Calculated properties

Compound; Symmetry; lab value; Functional; Remark; Computed band gap [eV]
TaTiVWS8; P2/m; -; HSE06+D3(BJ); -; 0.0
FeS; P63/mmc; FeS (phase not stated): band gap = 0.1 eV; HSE06; doubtful: a missing or small moment may come from starting with too little spin, or none; 1.1